Simulation summary

* ordered Cs₀.₇₅K₀.₂₅H [Pm3̄m, No. 221]: PBEsol (remark: doubtful: the cell and its end members may not have kept one structure) E_mix (ref. KH and CsH, both Fm3̄m) 24.69 meV atom⁻¹